Calculated properties

Calculations on interstitial F in amorphous In-Ga oxide (In:Ga = 3:1) (at a site where it rests at charge -1 as a fluoride ion, with F bonded to In at 2.06 Å, In at 2.17 Å, Fermi level at the conduction band minimum, against ½F2) with r2SCAN meta-GGA (remark: a learned potential made the glass; not checked against measurements; one site in one model; includes a lasting rearrangement of the glass) yield an E^f (q = -1) of -2.88 eV.